First-principles data

PtNiFe2 (space group Pmmm) by GGA-PBEsol -> net moment 1.6 μB/atom